## baddeleyite (zirconia), Os replacing Zr, charge -3, spin 1/2, about C1 symmetry, nucleus: O with 1 Os at 2.01 Å and 3 Zr at 2.09 to 2.24 Å, 2.01 Å from the atom with the most spin
r2SCAN on HSE06 geometries results
remark: this charge is never the stable one; in a test radical the isotropic part was over 25% off the all-electron value
isotropic ¹⁷O hyperfine coupling a: -6.86 MHz
axial ¹⁷O hyperfine coupling b (A∥ = a + 2b): -7.60 MHz

## SiGe (F-43m) with Cd on 3.12% of the Ge sites (7.3×10²⁰ cm⁻³), ordered alloy, periodic array of neutral dopants, at the undoped r2SCAN lattice, no spin-orbit coupling
HSE06 on r2SCAN geometries results
remark: not checked against measurements
computed band gap of the undoped host: 1.091 eV